When orthorhombic Ag2CdGeS4 [Pna2_1, No. 33] is calculated with r²SCAN, the ion-clamped dielectric constant (r²SCAN) is 6.26.
We ran r2SCAN+rVV10 on rhombohedral ZnAlBiTe [R3m, No. 160] and found that its ρ is 5.93 g/cm^3 and its atomization energy per atom is 2.85 eV atom⁻¹.
We ran r²SCAN on hexagonal SrAg2Al3 [P6/mmm, No. 191] and found that its G-modulus is 51 GPa and its modulus of elasticity in tension is 125 GPa.
When BiAl(BO3)2 [R-3] is calculated with HSE06, the atomic volume is 10.2 Å^3/atom.